First-principles data

glassy Si-Al-O (cation ratio Si:Al = 81:19) was studied in r²SCAN (remark: a learned potential made the glass), where its E<sub>form</sub> equals -2.933 eV atom⁻¹.
glassy silicon magnesium oxide (Si<sub>0.66</sub>Mg<sub>0.34</sub>O<sub>1.66</sub>) was studied in r²SCAN+rVV10 (remark: a learned potential made the glass; this method failed its lab check; its conductivities tend to be low), where its k<sub>AF</sub> (T = 600 K) equals 1.18 W/m·K.
glassy (Al<sub>0.53</sub>La<sub>0.47</sub>)<sub>2</sub>O<sub>3</sub> was studied in r²SCAN+rVV10 (remark: a learned potential made the glass), where its mass per unit volume equals 4.834 g/cm³, its Young's modulus equals 93.862 GPa, its mean number of nearest neighbours around a cation equals 5.425, its bond length averaged over all bonds equals 2.210 Å and its E<sub>form</sub> equals -3.491 eV atom⁻¹.
Within r²SCAN+rVV10, glassy Te-Ag-P-Se (13 at.% Ag, 9 at.% P and 5 at.% Se, balance Te) (remark: a learned potential made the glass) is found to have a volumetric mass density of 5.99 g/cm³.
Within r²SCAN+rVV10, amorphous As37Sb22Te41 (remark: a learned potential made the glass; its conductivities tend to be high) is found to have a minimum thermal conductivity at 300 K (Cahill-Pohl model) of 0.26 W/m·K, a high-temperature amorphous limit of thermal conductivity (Cahill–Pohl) of 0.26 W/m·K, a P-wave velocity V<sub>P</sub> of 2.29 km s⁻¹ and a S-wave velocity of 1.24 km s⁻¹.
Substitutional indium on the tantalum site in glassy Ta<sub>2</sub>O<sub>5</sub> (mean value for the sites sampled) was studied in HSE06 (remark: this method failed its lab check; a learned potential made the glass), where its charge-state transition level (−3/−4) referenced to the VBM equals 4.01 eV, its charge-state transition level (−3/−4) under the CBM equals 0.87 eV, its charge-state transition level (0/−2) referenced to the VBM equals 1.89 eV, its charge-state transition level (0/−2) under the CBM equals 2.99 eV, its charge-state transition level (−2/−4) referenced to the VBM equals 4.38 eV and its charge-state transition level (−2/−4) under the CBM equals 0.50 eV.
amorphous Ge31Si26Se22Te21 was studied in r²SCAN with HSE06's shift (remark: a learned potential made the glass; this method failed a lab check: Tauc gap, between like materials), where its calculated optical band gap (Tauc) equals 0.934 eV.
Within r²SCAN+rVV10, glassy aluminum hafnium oxide (Al<sub>0.62</sub>Hf<sub>0.38</sub>O<sub>1.69</sub>) (remark: a learned potential made the glass; this method failed its lab check; its conductivities tend to be low) is found to have a k<sub>AF</sub> (T = 600 K) of 1.19 W/m·K.
Within r²SCAN with HSE06's shift, glassy Se-Ga (21 at.% Ga, balance Se) (remark: a learned potential made the glass) is found to have an index of refraction (n) for 1550 nm light of 2.662.
Within HSE06, substitutional tin on the lanthanum site in glassy La<sub>2</sub>O<sub>3</sub> (mean value for the sites sampled) (remark: this method missed its lab check; a learned potential made the glass) is found to have a vertical trap level above the valence band edge for q = 0 → +1 of 1.45 eV, an E<sub>CBM</sub> − ε<sub>vert</sub>(0→+1) of 3.31 eV, a vertical trap level above the valence band edge for q = 0 → -1 of 3.81 eV, an E<sub>CBM</sub> − ε<sub>vert</sub>(0→-1) of 0.94 eV, a vertical trap level above the valence band edge for q = -1 → 0 of 0.62 eV and an E<sub>CBM</sub> − ε<sub>vert</sub>(-1→0) of 4.14 eV.
amorphous Sn51Al30Si19 oxide was studied in r²SCAN with HSE06's shift (remark: a learned potential made the glass), where its index of refraction (n) for 633 nm light equals 1.868.
Within r²SCAN+rVV10, amorphous As33Ge32Se35 (remark: a learned potential made the glass) is found to have an isochoric specific heat capacity from harmonic phonons at 100 K of 0.222 kJ/(kg K), an isochoric specific heat capacity from harmonic phonons at 150 K of 0.270 kJ/(kg K), an isochoric specific heat capacity from harmonic phonons at 200 K of 0.293 kJ/(kg K), an isochoric specific heat capacity from harmonic phonons at 250 K of 0.305 kJ/(kg K), an isochoric specific heat capacity from harmonic phonons at 300 K of 0.312 kJ/(kg K) and an isochoric specific heat capacity from harmonic phonons at 400 K of 0.320 kJ/(kg K).
amorphous Al67Y33 oxide was studied in r²SCAN+rVV10 (remark: a learned potential made the glass; this method failed its lab check; its conductivities tend to be low), where its k<sub>AF</sub> (T = 600 K) equals 1.27 W/m·K.
Within r²SCAN, melt-quenched amorphous Ni-Zr-Cu (34 at.% Zr and 7 at.% Cu, balance Ni) (remark: a learned potential made the glass) is found to have an isochoric specific heat capacity from harmonic phonons at 500 K of 0.348 kJ/(kg K) and an isochoric specific heat capacity from harmonic phonons at 600 K of 0.351 kJ/(kg K).
Within r²SCAN+rVV10, glassy SiC<sub>1.258</sub>N<sub>0.968</sub> (ρ = 3.157 g/cm³) (remark: a learned potential made the glass; this method failed its lab check; its conductivities tend to be low) is found to have a k<sub>AF</sub> (T = 600 K) of 1.90 W/m·K.
glassy indium tin germanium zirconium oxide (In<sub>0.42</sub>Sn<sub>0.27</sub>Ge<sub>0.18</sub>Zr<sub>0.13</sub>O<sub>1.79</sub>) was studied in r²SCAN+rVV10 (remark: a learned potential made the glass), where its volumetric mass density equals 6.16 g/cm³.